First-principles data

Q: What does transition-state theory on rev-vdW-DF2 with r2SCAN+rVV10's prefactor give for an individual antimony adatom on the surface of monolayer 1T-SnS2 (remark: the same calculation in r2SCAN+rVV10 missed its lab check on barriers)?
A: The per-path rate constant for hopping in the lowest-barrier direction at 25 °C is 4e+09 s⁻¹, the per-path rate constant for hopping in the lowest-barrier direction at 100 °C is 1.9e+10 s⁻¹, the per-path rate constant for hopping in the lowest-barrier direction at 250 °C is 1.1e+11 s⁻¹ and the per-path rate constant for hopping in the lowest-barrier direction at 400 °C is 3e+11 s⁻¹.

Q: What does HSE06 on r2SCAN geometries give for a Zn atom (bonded to 4 O; 3.00 Å from the defect) at interstitial H (charge -1; as H on metal; nearest metals Ga at 1.6 Å, In at 2.0 Å, Zn at 3.0 Å, Ga at 3.1 Å and In at 3.5 Å) in amorphous In-Ga-Zn oxide (In:Ga:Zn = 2:3:1) (remark: such values missed their lab check; a learned potential made the glass; usually not the lowest form at this charge; includes a lasting rearrangement of the glass)?
A: The ⁶⁷Zn quadrupole coupling constant (C_Q) is 28.7 MHz.

Q: What does DFT-r2SCAN give for the (10-13)[1-210] symmetric tilt grain boundary in hcp Ru (pulled along its normal at 0 K with the lateral lattice held, 44-site bicrystal 2.7 Å across at its narrowest with boundaries 13 Å apart, 450 eV cutoff, strain counted from the clean bicrystal's length, tension positive) (remark: not fully relaxed)?
A: The normal stress σ_n (ε = 12%) is 22.5 GPa.

Task: estimate the rev-vdW-DF2 result for the reaction Mo(PF3)6* → Mo(PF3)5* + PF3* on Si-terminated tetragonal MoSi2(112) precovered with 1.8 PF3 per nm² (surface cell area 1.65 nm²) (remark: this method missed its lab check on clean surfaces' barriers; the layer rearranges into a lower form than its reference; counts from the reactant's rearranged layer).
Answer: E_a from the adsorbed reactant 1.23 eV